{"compound": "adsorbed Mo(C6H6)2 on Mo(321) with preadsorbed H at 10.8 atoms/nm²", "system": "1.67 nm² surface supercell", "method": "r2SCAN+rVV10//rev-vdW-DF2", "remark": "the same calculation in rev-vdW-DF2 missed its lab check on clean surfaces; an adsorbate's ring lies on the surface, and has nearly left its metal", "adsorption energy E_ads (negative = bound) [eV]": -3.73, "shift in adsorption energy vs. the clean surface (positive if weaker) [eV]": 2.13}
{"compound": "Si", "space_group": "Fd-3m", "system": "substitutional Pb on the Si site at a perfect screw dislocation, Burgers vector 1/2⟨110⟩, line along ⟨110⟩, core structure: glide set, reconstructed with a double period, one defect per 15.4 Å of line", "method": "r2SCAN", "remark": "this method missed its lab check", "defect–dislocation interaction energy, attraction counted as positive, Fermi energy 0.21 eV above the valence band edge [eV]": 0.42, "defect–dislocation interaction energy, attraction counted as positive, Fermi energy 0.57 eV above the valence band edge [eV]": 0.42}
{"compound": "monoclinic HfO2", "space_group": "P21/c", "system": "Sn on Hf's site next to Y on Hf's site, charge 0, spin 1/2, about C1 symmetry, nucleus: O with 3 Hf at 2.05 to 2.13 Å, 2.74 Å from the atom with the most spin", "method": "HSE06", "¹⁷O A-tensor eigenvalue of smallest magnitude [MHz]": 0.87, "intermediate-magnitude principal value of the ¹⁷O hyperfine tensor [MHz]": 0.92, "largest-magnitude principal value of the ¹⁷O hyperfine tensor [MHz]": -11.1, "core-polarization contribution to the ¹⁷O isotropic hyperfine coupling constant [MHz]": 3.18}
{"compound": "alpha-quartz SiO2", "space_group": "P3221", "system": "v_O–C_Si complex, spin state with total moment 0 μB for defect charge -2 and 1 μB for defect charge -3, metastable form of the defect at charge -2", "method": "HSE06", "remark": "it has rearranged away from the named sites; an unsure charge correction; such values missed their lab check", "ΔE_rel at q = -2, initial geometry q = -3 [eV]": 2.55}